DFT results

PBEsol predicts that Cr2WTiC2 [P4mm] (+1.5% axial strain along [110] at fixed cross-section) has a calculated band gap of 0.00 eV.
GW (G₀W₀@PBEsol) predicts that antifluorite Sr2Si has a calculated smallest direct gap of 0.823 eV.